First-principles data

r²SCAN+D3(BJ) gives C28H20N2O2S2 [P21/c] a minimum optical phonon frequency ω_min at the Γ point (imaginary modes negative) of 30.04 1/cm. PET-OMat-S (machine-learned potential) predicts that Bi₂VZr₃Sc₃ [#189] has a minimum optical phonon frequency ω_min at the Γ point (imaginary modes negative) of 77.33 1/cm. PET-MAD-S 1.6 (machine-learned potential) predicts that Ga₃Ir₃NbTa₂ [#38] has a minimum optical phonon frequency ω_min at the Γ point (imaginary modes negative) of 66.68 1/cm. EAM (force field) gives Ni₂Pt₃Fe₂ [#107] (remark: doubtful: it relaxed to a cell whose proportions differ from the given one's by over 8%) a minimum optical phonon frequency ω_min at the Γ point (imaginary modes negative) of 64.85 1/cm.